orthorhombic ZnPtSc (space group Cmcm, no. 63) / r2SCAN / percent change of axes for 1 percent of volume (a): 0.19 / percent change of axes for 1 percent of volume (b): 0.50 / percent change of axes for 1 percent of volume (c): 0.31
tetragonal copper(I) sulfide (space group P43212, no. 96) / r2SCAN / percent change of axes for 1 percent of volume (a): 0.25 / percent change of axes for 1 percent of volume (c): 0.50
tetragonal tantalum (space group P42/mnm, no. 136) / r2SCAN (remark: In frozen waves, with the same functional and other k-points, the mode nearest to the one at 9i cm⁻¹ lies at 5, so that frequency is doubtful) / percent change of axes for 1 percent of volume (a): 0.35 / percent change of axes for 1 percent of volume (c): 0.30
orthorhombic Bi3Sc4Te (space group Cmmm, no. 65) / r2SCAN+rVV10 / percent change of axes for 1 percent of volume (a): 0.33 / percent change of axes for 1 percent of volume (b): 0.34 / percent change of axes for 1 percent of volume (c): 0.33
rhombohedral GST124 (space group R3m, no. 160) / r2SCAN+rVV10 / percent change of axes for 1 percent of volume (a): 0.22 / percent change of axes for 1 percent of volume (c): 0.57
rhombohedral CuEuO2 (space group R-3m, no. 166) / r2SCAN / percent change of axes for 1 percent of volume (a): 0.42 / percent change of axes for 1 percent of volume (c): 0.16
MoSi2-type ZnTi2 (space group I4/mmm, no. 139) / r2SCAN / percent change of axes for 1 percent of volume (a): 0.33 / percent change of axes for 1 percent of volume (c): 0.34
β-PbO (space group Pbcm) / r2SCAN+rVV10 / percent change of axes for 1 percent of volume (a): 0.58 / percent change of axes for 1 percent of volume (b): 0.39 / percent change of axes for 1 percent of volume (c): 0.04
orthorhombic Ni2Sc3Si3 (space group Cmcm, no. 63) / r2SCAN / percent change of axes for 1 percent of volume (a): 0.29 / percent change of axes for 1 percent of volume (b): 0.36 / percent change of axes for 1 percent of volume (c): 0.35
BaBPO5 (space group P3221) / r2SCAN / percent change of axes for 1 percent of volume (a): 0.38 / percent change of axes for 1 percent of volume (c): 0.23
rhombohedral Ge2TeSe (space group R-3m, no. 166) / r2SCAN / percent change of axes for 1 percent of volume (a): 0.33 / percent change of axes for 1 percent of volume (c): 0.34
Fe4Al (space group I4/m) / r2SCAN / percent change of axes for 1 percent of volume (a): 0.33 / percent change of axes for 1 percent of volume (c): 0.35
hexagonal dimolybdenum nitride (space group P63/mmc, no. 194) / r2SCAN (remark: In frozen waves, with the same functional and other k-points, the mode nearest to the one at 31i cm⁻¹ lies at 11, so that frequency is doubtful) / percent change of axes for 1 percent of volume (a): 0.33 / percent change of axes for 1 percent of volume (c): 0.34
SrMg2Au (space group Cmcm) / r2SCAN / percent change of axes for 1 percent of volume (a): 0.23 / percent change of axes for 1 percent of volume (b): 0.52 / percent change of axes for 1 percent of volume (c): 0.26
ZrSnO4 (space group Cmmm) / r2SCAN / percent change of axes for 1 percent of volume (a): 0.40 / percent change of axes for 1 percent of volume (b): 0.40 / percent change of axes for 1 percent of volume (c): 0.19
MnP-type zirconium monotelluride (space group Pnma, no. 62) / r2SCAN / percent change of axes for 1 percent of volume (a): 0.25 / percent change of axes for 1 percent of volume (b): 0.43 / percent change of axes for 1 percent of volume (c): 0.32
orthorhombic barium hexafluorozirconate (space group Cmme, no. 67) / r2SCAN / percent change of axes for 1 percent of volume (a): 0.33 / percent change of axes for 1 percent of volume (b): -0.29 / percent change of axes for 1 percent of volume (c): 0.96
columbite nickel niobate / r2SCAN+U / percent change of axes for 1 percent of volume (a): 0.32 / percent change of axes for 1 percent of volume (b): 0.41 / percent change of axes for 1 percent of volume (c): 0.28
Cu2WO5 (space group C2/m) / r2SCAN / percent change of axes for 1 percent of volume (a): 0.27 / percent change of axes for 1 percent of volume (b): 0.42 / percent change of axes for 1 percent of volume (c): 0.62
double perovskite OsMgSr2O6 / r2SCAN / percent change of axes for 1 percent of volume (a): 0.34 / percent change of axes for 1 percent of volume (c): 0.31
trigonal KScS2O8 (space group P-3m1, no. 164) / r2SCAN / percent change of axes for 1 percent of volume (a): 0.08 / percent change of axes for 1 percent of volume (c): 0.83
orthorhombic LaAsTe (space group Pnma, no. 62) / r2SCAN+rVV10 / percent change of axes for 1 percent of volume (a): 0.31 / percent change of axes for 1 percent of volume (b): 0.31 / percent change of axes for 1 percent of volume (c): 0.38
Zn2Si2SbAs3 (space group C2) / r2SCAN / percent change of axes for 1 percent of volume (a): 0.33 / percent change of axes for 1 percent of volume (b): 0.33 / percent change of axes for 1 percent of volume (c): 0.34
schafarzikite-type NiSb2O4 / r2SCAN+U / percent change of axes for 1 percent of volume (a): 0.39 / percent change of axes for 1 percent of volume (c): 0.23